Simulation summary

[optB86b-vdW] delta-Al3Pd2 (space group P-3m1): energy of formation = -0.8 eV/atom
[r²SCAN] C3Mg4O5Ti4 (space group R-3m): density = 4.30 g/cm³, energy above competing phases = 23 meV/atom, cohesive energy = 6.13 eV/atom, states at Fermi level = 0.14 per eV per atom
[PBEsol] InReZr2 (space group P4/mmm): ratio of the highest to the lowest resistivity by direction = 1.14, phonon-limited resistivity at 300 K along the best direction = 28.26 μΩ cm, resistivity at 300 K of a square wire 8 nm wide = 55.6 μΩ cm, Drude lifetime of the electrons at 300 K = 22.0 fs, plasma energy in PBEsol = 2.75 eV, phonon-limited resistivity at 77 K by Ziman's formula = 4.77 μΩ cm
[r2SCAN+rVV10] Br3In3Se (space group Pmc2_1): density = 5.03 g/cm³, cohesive energy = 2.89 eV/atom